Computed values

Task: estimate the PBEsol result for L12 ThRh3.
Answer: phonon contribution to the resistivity at room temperature along the best-conducting axis 11.51 μΩ cm, ρ_max/ρ_min over crystal directions 1.00, phonon contribution to the electrical resistivity at 77 K (Ziman formula) 2.00 μΩ cm, phonon-limited (1/ρ)(dρ/dT) at room temperature 0.35 % per K, electron momentum relaxation time at room temperature (Drude model) 12.3 fs and plasma frequency (PBEsol) 5.88 eV

Task: estimate the r²SCAN+rVV10 result for rhombohedral HgPt2Te2 (R-3m).
Answer: net magnetic moment μ 0.00 μ_B/atom

Task: estimate the r2SCAN result for tetragonal KAgBr2 (P4/mmm).
Answer: volume per atom 29.4 Å^3/atom

Q: What does Boltzmann transport with scattering in proportion to the density of states (r²SCAN's bands fitted to HSE06's, with spin-orbit coupling) give for trigonal LuCuTe2 (P3m1) (temperature: 600, bands: hse06, doping: 20)?
A: The n-type Seebeck coefficient S (n = 10²⁰ cm⁻³, T = 600 K, scattering rate ∝ DOS) is -292 μV/K and the S (p = 10²⁰ cm⁻³, T = 600 K, τ⁻¹ ∝ DOS) is 70 μV/K.